ruthenium aluminide in Pm-3m, under uniaxial tension along [211], all other stress components relaxed; r2SCAN (remark: run without spin, though a magnetic state lies lower at the highest stress); distance between the Ru-Al neighbours that the load stretches most (at 12.5% tensile strain) 2.858 Å